First-principles data

Formula, System, Method, Remark, Common logarithm of the barrier-crossing rate coefficient in s⁻¹ at 100 °C, Common logarithm of the barrier-crossing rate coefficient in s⁻¹ at 200 °C, Common logarithm of the barrier-crossing rate coefficient in s⁻¹ at 300 °C, Common logarithm of the barrier-crossing rate coefficient in s⁻¹ at 400 °C
α-cristobalite SiO2(101) with 4.9 single silanols per nm², "reaction O-Al(iBu)2* → O-AlH(iBu)* + Me2C=CH2 (β-hydride elimination; following O-H* + Al(iBu)3 → O-Al(iBu)2* + isobutane; the grafted Al is bonded to one O and one OH of the surface), 1.63 nm² cell", transition-state theory on rev-vdW-DF2//r²SCAN+rVV10, not checked against measurements; a higher saddle may lie on the way; the products lie above the transition state, -6.7, -2.4, 0.4, 2.4